DFT results

1. AlB3SbAs3 [Cm, monoclinic]: optB86b-vdW (remark: doubtful: it includes the strain energy of another functional's geometry) mixing enthalpy with respect to Cm AlB3As4 and Cm AlB3Sb4 54.37 meV atom⁻¹
2. AlB3Sb2As2 [Cm]: rSCAN (remark: doubtful: it includes the strain energy of another functional's geometry) mixing enthalpy with respect to Cm AlB3As4 and Cm AlB3Sb4 93.91 meV atom⁻¹